Computed values

Within DFT-r2SCAN, a single interstitial Rh atom in a-Nb₂O₅ (in charge state +1, E_F = (E_VBM + E_CBM)/2, averaged over the most favourable site per cell) (remark: not checked against measurements; a learned potential made the glass; the glass settled further in some cells) is found to have an E_sol vs. bulk Rh of 0.56 eV and a solution energy relative to a free Rh atom of -4.85 eV.
a single interstitial Co atom in a-GeS₂ (in charge state +2, E_F = (E_VBM + E_CBM)/2, averaged over the most favourable site per cell) was studied in HSE06 on r²SCAN geometries (remark: not checked against measurements; a learned potential made the glass; the guest binds to a flaw of the glass in some cells), where its solution energy relative to a free Co atom equals -2.53 eV.